Ni2MoW5 in P-4m2, No. 115; PET-OMat-S (machine-learned potential); volume 15 Å³/atom
Cu2Hf(110) slab in I4/mmm, No. 139, 11.5 Å film; r²SCAN; density of states within about 0.2 eV of the Fermi level 0.423 states/eV per atom
CrLaSe3 in Pnma, No. 62; PET-OMat-S (machine-learned potential); volume 23 Å³/atom
SrPtCuAs2 in P4/nmm, (100) surface, 4.3 Å film; r2SCAN+SOC (remark: doubtful); density of states within about 0.2 eV of the Fermi level 0.346 states/eV per atom
Co4SrGe6, (001)-oriented film, about 8 Å thick (on the ordered crystal's own axes), with Sn for the outermost Ge; vdW-DF-cx; work function 4.7 eV
Al2PAs(100) slab in Pca2_1, No. 29, 3.4 Å film; sX-LDA; theoretical smallest direct gap 2.551 eV
Cs3PSeS2 in Cm, No. 8; WC (remark: doubtful: it includes the strain energy of another functional's geometry); energy of mixing from Cs3PS3 and Cs3PSe3 in the R3m structure 2.619 meV/atom
Ag3Au4Pd in I4/mmm, No. 139; EAM (force field); bulk modulus 147 GPa
Al2HfSc4(11-20) slab in R-3m, No. 166, 9.6 Å film; GGA-PBEsol; work function 3.6 eV
Pd3B in P6_322, No. 182; HSE; theoretical band gap 0.0 eV [lab value: Pd3B (Pnma): band gap 0 eV (metallic, no gap)]
Ni2La2GeSi in P4mm, No. 99; HSE; density of states within about 0.4 eV of the Fermi level 0.525 states/eV per atom
Cu2SiS3(110) slab in Cmc2_1, No. 36, 5.4 Å film; HSE; theoretical band gap 2.1 eV [lab value: bulk Cu2SiS3 (phase not stated): band gap 2.56 eV]
Sn2Ge2Si3 in Cm, No. 8, neutral vacant Sn site (next to 3 Si and 1 Sn), 42-atom cell, from the pure elements; OFR2 (remark: doubtful: it includes the strain energy of another functional's geometry); formation energy 1.2 eV
Pd5Cu2 in C2/m, No. 12; r²SCAN; volume 14 Å³/atom
Cu4Ca2SiGe in P-3m1, No. 164; r²SCAN; lattice constant a 4.109 Å; lattice constant c 9.887 Å; density 4.998 g/cm³; mean distance to the nearest neighbour 2.533 Å; shortest distance between two atoms 2.411 Å
LaFe2AsN in Cmcm; PBEsol+DMFT; theoretical band gap 0.0 eV